Barium on the rubidium site (Ba(Rb)) in orthorhombic Rb2Pt3Se4 (space group #69) (1 in 8) was studied in DFT-r2SCAN, where its theoretical largest spacing between adjacent energy levels near the Fermi level equals 1.142 eV and its theoretical HOMO-LUMO gap equals 0.000 eV.
In4GaP2Sb3 (space group C2) was studied in DFT-PBEsol (remark: doubtful: it relaxed to a cell whose proportions differ from the given one's by over 8%), where its volume per atom equals 29.5 Å³ per atom.
Within optB88-vdW, the hexagonal perovskite BaNiO3(11-20) surface (8.4 Å film) (remark: doubtful: it includes the strain energy of another functional's geometry) is found to have a surface energy γ of 1.28 J/m².
the monoclinic Fe4ZnGa(110) surface (space group #12) (10.5 Å film) was studied in DFT-PBEsol, where its theoretical VBM–CBM gap equals 0.00 eV.
Within r2SCAN+rVV10, the gamma-MnO2(001) surface (space group #12) (19.6 Å film) (remark: not the ground state) is found to have an EA of 7.04 eV. Experiment gives MnO2 (β, P42/mnm) an electron affinity of 5.29 eV (pyrolytic, n-type, high vacuum after heat treatment).
cubic MgLa2Al (space group #225) was studied in DFT-r2SCAN, where its electronic DOS in a window of about ±0.2 eV centered on the Fermi energy equals 0.762 states/eV per atom and its average Fermi velocity equals 2.655 10⁵ m/s.
A neutral vacant lanthanum site (Va(La)) in tetragonal LaRu2In2B (space group #123) (24-atom cell) was studied in DFT-r2SCAN, where its electronic DOS in a window of about ±0.4 eV centered on the Fermi energy equals 0.459 states/eV per atom.
Within HISS, the orthorhombic Sn2Ge3C(100) surface (space group #44) (3.9 Å film) (remark: doubtful: it includes the strain energy of another functional's geometry) is found to have a surface energy γ of 0.58 J/m².
Within DFT-HSE06, A15 Nb3Al (space group #223) is found to have an electronic DOS in a window of about ±0.4 eV centered on the Fermi energy of 0.951 states/eV per atom.
the orthorhombic Mg3IrCu(100) surface (space group #63) (8.9 Å film) was studied in DFT-PBEsol, where its electron work function equals 3.69 eV.
Cadmium on the gallium site (Cd(Ga)) in orthorhombic Ca5PdGa2 (space group #69) (1 in 8) was studied in OFR2 (remark: doubtful: it includes the strain energy of another functional's geometry), where its substitution energy E_sub equals 0.55 eV.
Within DFT-r2SCAN, monoclinic Mg3HfTi2N6 (space group #12) is found to have a theoretical largest spacing between adjacent energy levels near the Fermi level of 0.858 eV and a theoretical HOMO-LUMO gap of 0.858 eV.
A neutral vacant platinum site (Va(Pt)) in tetragonal YPt2Zn (space group #123) (32-atom cell, from the pure elements) was studied in optB88-vdW (remark: doubtful: it includes the strain energy of another functional's geometry), where its ΔEf equals 1.69 eV.
Copper on the chromium site (Cu(Cr)) in cubic Cr6AlP (space group #200) (1 in 24) was studied in DFT-HSE06, where its electronic DOS in a window of about ±0.4 eV centered on the Fermi energy equals 0.500 states/eV per atom.
the orthorhombic Y2Rh2Zn(010) surface (space group #71) (5.8 Å film) was studied in r2SCAN+D3(BJ), where its surface energy γ equals 1.74 J/m².
A neutral Al vacancy in MgAl2GeN4 (space group I-42m) (40-atom cell) was studied in DFT-HSE06, where its theoretical largest spacing between adjacent energy levels near the Fermi level equals 2.325 eV, its theoretical HOMO-LUMO gap equals 1.074 eV, its net spin magnetisation per cell equals 3 μ_B and its largest local magnetic moment (spin contribution) equals 0.534 μ_B.
Within DFT-HSE06, monoclinic KIn5S8 (space group #12) is found to have a theoretical largest spacing between adjacent energy levels near the Fermi level of 2.409 eV and a theoretical HOMO-LUMO gap of 2.409 eV.
Within PBEsol+DMFT, aluminum on the cobalt site (Al(Co)) in tetragonal TiCoNi2 (space group #123) (1 in 8) is found to have a long-time d-shell moment in the paramagnet (maximum over sites) of 0.248 μ_B and an instantaneous d-shell moment (maximum over sites) of 1.618 μ_B.
the tetragonal ZrTaSi(100) surface (space group #129) (7.6 Å film) was studied in r2SCAN+SOC, where its electronic DOS in a window of about ±0.2 eV centered on the Fermi energy equals 0.898 states/eV per atom.
Within DFT-HSE06, Te substituting for Cl in KAuCl2 (space group P63/mmc) (1 in 16) is found to have a theoretical largest spacing between adjacent energy levels near the Fermi level of 2.318 eV, a theoretical HOMO-LUMO gap of 1.222 eV, a net spin magnetisation per cell of 1 μ_B and a largest local magnetic moment (spin contribution) of 0.555 μ_B.
orthorhombic Sc2Co3RhSn2 (space group #69) was studied in DFT-HSE06, where its Poisson's ratio from the Hill-averaged bulk and shear moduli equals 0.229, its vL (polycrystal) equals 5.007 km s⁻¹, its transverse elastic wave velocity in the polycrystal equals 2.967 km s⁻¹ and its elastic Debye temperature θD equals 389.3 K.
monoclinic ordered MnAl0.75Ga2.25 (space group #10) was studied in MACE-MPA-0 (machine-learned potential), where its bulk modulus B0 equals 85 GPa.
orthorhombic Ni2GaGe2 (space group #59) was studied in DFT-PBEsol, where its E_f equals -0.28 eV per atom.
Within r2SCAN+SOC, copper on the tin site (Cu(Sn)) in D019 Ti3Sn (space group #194) (1 in 6) is found to have a substitution energy E_sub of 1.52 eV.
Tin on the gallium site (Sn(Ga)) (site 2 of 4) in orthorhombic InGa4AlP6 (space group #25) (1 in 8) was studied in SevenNet-l3i5 (machine-learned potential), where its substitution energy E_sub equals 0.78 eV.
Cadmium on the silver site (Cd(Ag)) (5-fold site) in tetragonal La2Ag3InAl4 (space group #115) (1 in 12) was studied in DFT-PBEsol, where its substitution energy E_sub equals 0.24 eV.
Within DFT (LDA), Ni3Al8 (space group C2/m) is found to have an electronic DOS in a window of about ±0.4 eV centered on the Fermi energy of 0.488 states/eV per atom.
the tetragonal VWSn(110) surface (space group #139) (8.9 Å film) was studied in HISS (remark: doubtful), where its electron work function equals 4.77 eV.
Within DFT-PBEsol, the (100) surface of LuMn2Ge2 (space group I4/mmm) (3.8 Å film) is found to have a surface energy γ of 1.87 J/m².
the tetragonal PtB(100) surface (space group #139) (5.7 Å film) was studied in TM (remark: doubtful), where its electronic DOS in a window of about ±0.2 eV centered on the Fermi energy equals 0.262 states/eV per atom.
Within DFT-PBEsol, the orthorhombic Cs2NiPo2(010) surface (space group #71) (8.4 Å film) is found to have an EA of 2.77 eV.
Within PBEsol+D3(BJ), a 2D sheet of rhombohedral SnSe2 (space group #166) (5 layers) is found to have an ionization potential of 5.87 eV.